DFT results

Compound, Symmetry, Theory, Remark, Result
rhombohedral Fe6Co, R-3m, PBEsol, -, second-order elastic constant C13 124.8 GPa; second-order elastic constant C33 370.5 GPa; second-order elastic constant C44 89.11 GPa; largest local spin magnetic moment μ_spin 2.486 Bohr magnetons; Poisson's ratio (Hill) 0.295; longitudinal wave speed c_L in a polycrystal 6.324 km s⁻¹
SrCuAs, P-6m2, PBEsol, -, second-order elastic constant C13 27.22 GPa; second-order elastic constant C33 101.8 GPa; second-order elastic constant C44 33.58 GPa; Poisson's ratio (Hill) 0.234; longitudinal wave speed c_L in a polycrystal 4.603 km s⁻¹; transverse elastic wave velocity in the polycrystal 2.713 km s⁻¹
CrAl4, I4/m, r²SCAN, doubtful: it relaxed to a cell whose proportions differ from the given one's by over 8%, second-order elastic constant C13 43.45 GPa; second-order elastic constant C33 137.1 GPa; second-order elastic constant C44 56.98 GPa; largest local spin magnetic moment μ_spin 2.694 Bohr magnetons; Poisson's ratio (Hill) 0.226; longitudinal wave speed c_L in a polycrystal 6.798 km s⁻¹
tetragonal lithium zinc orthophosphate (LiZnPO4), I-4, PBEsol, -, second-order elastic constant C13 59.54 GPa; second-order elastic constant C33 93.70 GPa; second-order elastic constant C44 40.61 GPa; Poisson's ratio (Hill) 0.314; longitudinal wave speed c_L in a polycrystal 5.591 km s⁻¹; transverse elastic wave velocity in the polycrystal 2.912 km s⁻¹
rhombohedral TiPt2Al4, R-3m, PBEsol, -, second-order elastic constant C13 94.43 GPa; second-order elastic constant C33 243.2 GPa; second-order elastic constant C44 63.04 GPa; largest local spin magnetic moment μ_spin 0.499 Bohr magnetons; Poisson's ratio (Hill) 0.308; longitudinal wave speed c_L in a polycrystal 5.450 km s⁻¹
MnNi3Ga2, P-3m1, PBEsol, -, second-order elastic constant C13 97.43 GPa; second-order elastic constant C33 332.1 GPa; second-order elastic constant C44 47.47 GPa; largest local spin magnetic moment μ_spin 3.271 Bohr magnetons; Poisson's ratio (Hill) 0.368; longitudinal wave speed c_L in a polycrystal 5.301 km s⁻¹
tetragonal Co2Pt3, I4/mmm, PBEsol, -, second-order elastic constant C13 193.6 GPa; second-order elastic constant C33 360.6 GPa; second-order elastic constant C44 135.9 GPa; largest local spin magnetic moment μ_spin 1.949 Bohr magnetons; Poisson's ratio (Hill) 0.297; longitudinal wave speed c_L in a polycrystal 4.919 km s⁻¹
trigonal HfZrO, P3m1, PBEsol, -, second-order elastic constant C13 124.4 GPa; second-order elastic constant C33 312.9 GPa; second-order elastic constant C44 104.6 GPa; Poisson's ratio (Hill) 0.270; longitudinal wave speed c_L in a polycrystal 5.545 km s⁻¹; transverse elastic wave velocity in the polycrystal 3.112 km s⁻¹
tetragonal HfTiZnGa, I-4m2, PBEsol, -, second-order elastic constant C13 105.0 GPa; second-order elastic constant C33 168.8 GPa; second-order elastic constant C44 99.66 GPa; Poisson's ratio (Hill) 0.307; longitudinal wave speed c_L in a polycrystal 4.631 km s⁻¹; transverse elastic wave velocity in the polycrystal 2.444 km s⁻¹
Cs2IrFCl5, I4mm, PBEsol, -, second-order elastic constant C13 9.46 GPa; second-order elastic constant C33 19.30 GPa; second-order elastic constant C44 7.63 GPa; largest local spin magnetic moment μ_spin 0.486 Bohr magnetons; Poisson's ratio (Hill) 0.279; longitudinal wave speed c_L in a polycrystal 2.104 km s⁻¹
trigonal TiSiC2, P3m1, PBEsol, -, second-order elastic constant C13 136.6 GPa; second-order elastic constant C33 188.5 GPa; second-order elastic constant C44 71.16 GPa; Poisson's ratio (Hill) 0.312; longitudinal wave speed c_L in a polycrystal 8.863 km s⁻¹; transverse elastic wave velocity in the polycrystal 4.632 km s⁻¹
rhombohedral Ti3In2, R-3m, PBEsol, -, second-order elastic constant C13 56.64 GPa; second-order elastic constant C33 186.6 GPa; second-order elastic constant C44 60.61 GPa; largest local spin magnetic moment μ_spin 0.633 Bohr magnetons; Poisson's ratio (Hill) 0.345; longitudinal wave speed c_L in a polycrystal 4.851 km s⁻¹
trigonal TiTaW, P3m1, PBEsol, -, second-order elastic constant C13 148.9 GPa; second-order elastic constant C33 299.5 GPa; second-order elastic constant C44 84.14 GPa; Poisson's ratio (Hill) 0.340; longitudinal wave speed c_L in a polycrystal 4.673 km s⁻¹; transverse elastic wave velocity in the polycrystal 2.300 km s⁻¹
tetragonal NbRuRhAl, P4mm, PBEsol, -, second-order elastic constant C13 192.3 GPa; second-order elastic constant C33 306.2 GPa; second-order elastic constant C44 110.7 GPa; Poisson's ratio (Hill) 0.321; longitudinal wave speed c_L in a polycrystal 6.127 km s⁻¹; transverse elastic wave velocity in the polycrystal 3.148 km s⁻¹
hexagonal KBaSb, P6_3/mmc, AM05, -, second-order elastic constant C13 9.73 GPa; second-order elastic constant C33 47.92 GPa; second-order elastic constant C44 16.52 GPa; Poisson's ratio (Hill) 0.264; longitudinal wave speed c_L in a polycrystal 3.174 km s⁻¹; transverse elastic wave velocity in the polycrystal 1.798 km s⁻¹
Ba2PI, R-3m, PBEsol, -, second-order elastic constant C13 20.03 GPa; second-order elastic constant C33 41.60 GPa; second-order elastic constant C44 18.04 GPa; Poisson's ratio (Hill) 0.273; longitudinal wave speed c_L in a polycrystal 3.256 km s⁻¹; transverse elastic wave velocity in the polycrystal 1.819 km s⁻¹